First-principles data

Crystal, Symmetry, Functional, Result
Sr₃FeGe₂O₉, #164, r2SCAN+U, stiffness matrix element C11 298 GPa; stiffness matrix element C12 80.7 GPa; stiffness matrix element C13 73.0 GPa; stiffness matrix element C33 324 GPa; stiffness matrix element C44 87.1 GPa; stiffness matrix element C14 28.1 GPa
Ba2MgMo4O10(SeO3)4, P1, r2SCAN+U, stiffness matrix element C44 30.9 GPa; stiffness matrix element C55 18.6 GPa; stiffness matrix element C66 26.8 GPa; stiffness matrix element C14 -2.1 GPa; stiffness matrix element C15 8.6 GPa; stiffness matrix element C16 -7.5 GPa
La₃Al₄Sn₂, #12, DFT (r2SCAN), stiffness matrix element C46 -0.2 GPa
MgCo₃P₈O₂₄, #5, r2SCAN+U, stiffness matrix element C44 66.6 GPa; stiffness matrix element C55 41.8 GPa; stiffness matrix element C66 43.7 GPa; stiffness matrix element C15 3.4 GPa; stiffness matrix element C25 -4.9 GPa; stiffness matrix element C35 0.9 GPa
AgGa₆Sn, #2, DFT (r2SCAN), stiffness matrix element C44 20.6 GPa; stiffness matrix element C55 22.0 GPa; stiffness matrix element C66 22.1 GPa; stiffness matrix element C14 -2.6 GPa; stiffness matrix element C15 7.8 GPa; stiffness matrix element C16 1.4 GPa
CsReOF6, P21/c, DFT (r2SCAN), stiffness matrix element C11 31.3 GPa; stiffness matrix element C12 10.0 GPa; stiffness matrix element C13 11.4 GPa; stiffness matrix element C22 18.3 GPa; stiffness matrix element C23 11.2 GPa; stiffness matrix element C33 23.7 GPa
Sc₄PdGe₃, #25, DFT (r2SCAN), stiffness matrix element C44 40.5 GPa; stiffness matrix element C55 41.0 GPa; stiffness matrix element C66 85.0 GPa
CaYMg₆, #38, DFT (r2SCAN), stiffness matrix element C44 13.3 GPa; stiffness matrix element C55 19.1 GPa; stiffness matrix element C66 23.9 GPa
SrAg₆Al₆, #71, DFT (r2SCAN), stiffness matrix element C11 133 GPa; stiffness matrix element C12 60.2 GPa; stiffness matrix element C13 57.1 GPa; stiffness matrix element C22 167 GPa; stiffness matrix element C23 41.2 GPa; stiffness matrix element C33 152 GPa
Sr₂Y₂Sn₂S, #139, DFT (r2SCAN), stiffness matrix element C11 123 GPa; stiffness matrix element C12 14.7 GPa; stiffness matrix element C13 16.5 GPa; stiffness matrix element C33 88.3 GPa; stiffness matrix element C44 20.3 GPa; stiffness matrix element C66 28.7 GPa
In2TaNb2S6, R32, r2SCAN+rVV10, stiffness matrix element C11 154 GPa; stiffness matrix element C12 39.7 GPa; stiffness matrix element C13 9.8 GPa; stiffness matrix element C33 28.5 GPa; stiffness matrix element C44 16.6 GPa; stiffness matrix element C14 1.0 GPa
Ag₆(TeO₆)(O₂), #148, DFT (r2SCAN), stiffness matrix element C11 55.4 GPa; stiffness matrix element C12 35.5 GPa; stiffness matrix element C13 42.2 GPa; stiffness matrix element C33 72.4 GPa; stiffness matrix element C44 16.5 GPa; stiffness matrix element C14 5.4 GPa